DFT results

We ran r2SCAN+rVV10 on a (110)-oriented surface of C13H9MnNO5 (space group Imma) (3 H (out of C2H3) termination above O, 2 C (out of 3 C), CONH, H, 3 C, C2H2 (out of C2H3) and C, from the bulk band edges) and found that its CBM depth below vacuum is 3.25 eV.
We ran hybrid DFT (HSE06) on interstitial N in HfO2 (space group Pca21) (remark: further charges may be stable) and found that its emission linewidth at 300 K for electron capture by the 0 charge state is 0.76 eV.